[HSE06-D3(BJ)//r²SCAN+rVV10] Si(100)-2×1 with each dimer capped by one NH2 and one H and all NH2 aligned along one side of the row, etch step (*Si)2(*SiH)Si(NH2) + H2O(g) → (*Si)2Si(NH2)(OH) + *SiH2 (H2O breaking the Si-Si dimer bond), 1.18 nm² slab model (remark: its k-points omit Γ, so the gap may be too wide): calculated pre-reaction bandgap of the thin slab with surface states = 1.96 eV, vacuum-aligned HOMO level of the starting slab = -4.84 eV, E_LUMO (slab, before reaction, vs. vacuum) = -2.87 eV, calculated HOMO–LUMO gap of the thin slab after the step (including surface states, any gaseous product removed) = 2.02 eV, highest occupied eigenvalue of the reacted slab, referenced to the vacuum level, with no gas-phase products present = -4.77 eV, lowest unoccupied eigenvalue of the reacted slab, referenced to the vacuum level, with no gas-phase products present = -2.75 eV
[HSE06-D3(BJ)//r²SCAN+rVV10] AlN(10-10), with one F on each top Al and one H on each top N, etch step *Al + *NH + HCl(g) + H2O(g) → *Al-Cl + *NH-H + H2O(g) (HCl splitting its H-Cl bond over Al and NH, with H2O as the proton's relay), 0.93 nm² cell (remark: the product has a lower form): calculated HOMO–LUMO gap of the thin slab after the step (including surface states, any gaseous product removed) = 6.03 eV, highest occupied eigenvalue of the reacted slab, referenced to the vacuum level, with no gas-phase products present = -9.38 eV
[r²SCAN+rVV10] hydroxylated α-phase Al2O3(0001) at 15.3 bridging OH per nm², reaction O-H* + SiHMe(OEt)2 → O-SiHMe(OEt)* + EtOH (first ligand exchange), lateral cell size 1.37 nm²: calculated pre-reaction bandgap of the thin slab with surface states included = 4.97 eV, calculated transition-state bandgap of the thin slab with surface states included = 4.71 eV, calculated HOMO–LUMO gap of the thin slab after reaction (including surface states, any gaseous by-product removed) = 5.06 eV
[HSE06-D3(BJ)//r²SCAN+rVV10] SiO2(101) (α-cristobalite, 4.9 single silanols/nm²), reaction Al-O-H* + Zr(NMe2)4 → Al-O-Zr(NMe2)3* + HNMe2 (next cycle's ligand exchange; following O-H* + AlMe3 → O-AlMe2* + CH4 and then O-AlMe2* + H2O → O-AlMe(OH)* + CH4 and then O-AlMe(OH)* + H2O → O-Al(OH)2* + CH4; the grafted Al is bonded to one O and one OH of the surface), lateral cell size 1.63 nm² (remark: other bonds change too; the starting surface has a lower form): calculated transition-state bandgap of the thin slab with surface states included = 4.70 eV, calculated HOMO–LUMO gap of the thin slab after reaction (including surface states, any gaseous by-product removed) = 4.64 eV, E_HOMO (slab, vs. vacuum, after reaction, any gas product removed) = -5.79 eV, vacuum-aligned lowest empty level of the slab after reaction and purge of any gaseous product = -1.14 eV